Simulation summary

monoclinic NiAuSn₃(001) surface in P2₁/c, no. 14, 8.4 Å film by DFT-HSE06 (remark: doubtful: it includes the strain energy of another functional's geometry) => surface energy 0.50 J/m²
rhombohedral Sr₂FeAuO₆(112̄0) surface in R3̄, no. 148, 11.2 Å film by DFT-HSE06 (remark: not the ground state; doubtful: it includes the strain energy of another functional's geometry) => surface energy 0.91 J/m²
monoclinic AcCN₂F in P2₁/m, no. 11, antimony-for-carbon substitution (Sb_C), 1 in 6 by DFT-r2SCAN => net spin moment of the cell 1 μB, largest spin moment on one atom 0.305 μB
Pd4Au5 in I4/mmm, (100) surface, 4.3 Å film by DFT (LDA) (remark: doubtful: it includes the strain energy of another functional's geometry) => surface energy 2.14 J/m²
Hf₃RhCo₂Al₃, (101̄0)-oriented film, about 12 Å thick (on the ordered crystal's own axes), with Ti for the outermost Hf by DFT-r2SCAN => work function 4.01 eV
monoclinic LaBiO₄(001) surface in C2/c, no. 15, 4.1 Å film by DFT-HSE06 => ionization potential 6.77 eV
LaPtPdIn, (101̄0)-oriented film, about 8 Å thick by DFT-PBEsol => lattice constant a 4.616 Å, lattice constant b 9.244 Å, mean distance to the nearest neighbour 2.747 Å, height between the outermost atoms 6.212 Å
MgTiNi in P4/nmm, neutral Ni-on-Ti antisite, 24-atom cell by DFT-PBEsol => density of states within about 0.4 eV of the Fermi level 0.829 states/eV per atom